First-principles data

r2SCAN+rVV10 predicts that the reaction As-As + H2O → As-OH + H-As of one molecule with one As-As bond in glassy As2Se3 (at one 2.52 Å bond picked for a low transition state, with the attacked As bonded to 2 Se and 1 As, and the leaving As to 2 Se and 1 As at angles of 86° and 96° to the bond, with the molecule beside it, before it reacts) (remark: a learned potential made the glass) has a distance from the attacked As to the leaving As of 2.56 Å, a distance from the attacked As to the molecule's O of 2.13 Å, a distance from the molecule's O to the transferred H of 0.99 Å and a distance from the leaving As to the transferred H of 3.19 Å.